DFT results

Na4Li2CdCl8 (I4/mmm) / DFT (PBE) (remark: doubtful: the cell and its end members may not have kept one structure) / formation energy referenced to the Fm-3m phases of Na6CdCl8 and Li6CdCl8: 20.23 meV/atom
Pb3S2Te (P-3m1), chlorine substituting for tellurium, 1 of 4 replaced / r2SCAN meta-GGA / a: 4.327 Å / c-axis lattice parameter: 10.71 Å / average bond length at the dopant site (6 nearest neighbors): 3.225 Å / relative change in volume per atom: -0.821 %